Na4BaAs2 (R-3m) by TPSSh → calculated minimum vertical band gap 1.165 eV
ZrNH (P4_2/mmc) by DFT-LDA (remark: doubtful: it includes the strain energy of another functional's geometry) → E − E(F-43m ordering) 238.0 meV per atom
NaAuSe (Cmme) by HSE06 hybrid DFT → calculated minimum vertical band gap 3.285 eV
C2H8BrN (C2/m) by vdW-DF → effective mass of electrons 0.97 mₑ
RbKNaAs (P63mc) by r2SCAN meta-GGA (remark: without LO-TO splitting) → highest-frequency Γ mode without LO–TO splitting 159 cm-1
Tl2YBiS4 (Cmmm), P2/m order with 62% unlike pairs by DFT (PBEsol) → theoretical density 7.103 g cm⁻³, mean nearest-neighbor separation 2.787 Å
Al6NiRu5 (Cmmm) by r2SCAN meta-GGA → cell volume per atom 13.0 Å3/atom
C4H6 (C2/m), -1.5% biaxial strain in the (001) plane by rVV10 → effective mass of electrons 0.68 mₑ
Zr3HfSb2P2 (P3m1), -1.5% biaxial strain in the (10-10) plane by vdW-DF → calculated energy band gap 0.00 eV
Sb4SeSTe4 (Pm) by OFR2 (remark: doubtful: the gap is so narrow that the bands may be inverted) → effective mass of electrons 0.26 mₑ
VTi3Se3Te5 (P3m1) by r²SCAN+rVV10 → theoretical density 5.781 g cm⁻³, mean nearest-neighbor separation 2.662 Å, unit-cell edge length a 3.625 Å, unit-cell edge length c 26.99 Å, mean bond length between the Ti site and its 6 nearest neighbours 2.709 Å
Ge3Si5 (Fmm2) by HSE06 hybrid DFT → calculated minimum vertical band gap 1.228 eV
Pb3SeTe2 (P-3m1) by r²SCAN+rVV10 → cell volume per atom 32.4 Å3/atom
ZnCaOTe (P6_3mc) by DFT (PBEsol) (remark: without LO-TO splitting) → highest-frequency Γ mode without LO–TO splitting 570 cm-1
NiLiNa2H6 (Fm-3m), at 6 GPa by AM05 → DOS near EF (about ±0.2 eV) 0.254 states/eV per atom
Cd4SrBaO6 (C2/m), on the lattice of BaSrCa4O6 by evGW0@PBEsol → calculated energy band gap 1.64 eV
PdCo9Fe2 (P3m1), -2% uniaxial strain along [0001] by r2SCAN meta-GGA → net magnetization 1.77 μB per atom
SiCoGe (Pnma) by r2SCAN meta-GGA → theoretical density 6.309 g cm⁻³, mean nearest-neighbor separation 2.306 Å, unit-cell edge length a 7.052 Å, lattice constant b 3.771 Å, unit-cell edge length c 6.321 Å, mean bond length between the Si site and its 11 nearest neighbours 2.774 Å
Mo8Ta (I4/mmm) by SevenNet-0 (machine-learned potential) (remark: without LO-TO splitting) → highest-frequency Γ mode without LO–TO splitting 198 cm-1
CoNbNO (P4/nmm) by DFT (PBEsol) → calculated energy band gap 0.00 eV
Ba2NaKBr6 (R3) by PET-OMAD-S (machine-learned potential) → minimum optical phonon frequency ω_min at the Γ point (imaginary modes negative) 38.78 cm-1
layered hexagonal MoMgN2, +1.5% shear strain between [11-20] and [0001] by HSE06 hybrid DFT → mean nearest-neighbor separation 2.103 Å, distance from molybdenum to the closest atom in its first coordination shell 2.096 Å, longest Mo–neighbour distance in the first coordination sphere 2.109 Å
Au2GaGe2 (Cmc21), on the lattice of Au2GaSn2 by DFT (PBEsol) → bulk modulus 31 GPa
Ni4S (P-42_1c) by SevenNet-l3i5 (machine-learned potential) → formation enthalpy -0.07 eV/atom
Zr3NO (R-3) by r2SCAN meta-GGA → unit-cell edge length a 5.642 Å, unit-cell edge length c 15.71 Å, theoretical density 6.987 g cm⁻³, mean nearest-neighbor separation 2.252 Å, distance from nitrogen to the closest atom in its first coordination shell 2.244 Å, longest N–neighbour distance in the first coordination sphere 2.287 Å
Si3As4 (P-43m), -1.5% uniaxial strain along [111] by PET-MAD-S 1.6 (machine-learned potential) → total energy per atom referenced to zero strain 1.993 meV per atom, uniaxial normal stress (compression negative) -1.953 GPa
Ti2Mo5 (R-3m) by DFT (PBEsol) → DOS near EF (about ±0.2 eV) 0.752 states/eV per atom
Zn2BePbS4 (P3m1), on the lattice of PbBeZn2Se4 by r2SCAN meta-GGA → harmonic average of the effective mass of holes over crystal directions 0.544 mₑ
Sc4La4Ge4CN (Cmmm), +2.4% uniaxial strain along [100] by r2SCAN meta-GGA → longest Sc–neighbour distance in the first coordination sphere 2.260 Å, strain averaged over the two transverse directions -0.382 %
PbB2SnO6 (R-3) by HSEsol → effective mass of electrons 0.50 mₑ
PuPt2 (Fd-3m) by DFT (PBEsol) (remark: without LO-TO splitting) → highest-frequency Γ mode without LO–TO splitting 236 cm-1
In2PdMg5 (I4/mmm), +0.5% biaxial strain in the (001) plane by HSE06 hybrid DFT (remark: doubtful) → DOS near EF (about ±0.2 eV) 0.356 states/eV per atom